Computed values

Ti6AlSiC4 (space group P-6m2), +3% biaxial strain in the (0001) plane
functional: MS2
density of states within about 0.4 eV of the Fermi level: 0.289 states/eV per atom

trigonal Au3InSn4 (space group No. 164)
functional: PW91
density of states within about 0.4 eV of the Fermi level: 0.408 states/eV per atom